DFT results

ordered HgS₀.₈Se₀.₂ (Cm, No. 8)
functional: DFT-PBEsol
remark: without LO-TO splitting
highest-frequency Γ mode without LO–TO splitting: 280 cm^-1

Ga2 In1 Sb3 (Imm2, No. 44)
functional: DFT-r2SCAN
formation energy: -0.2 eV/atom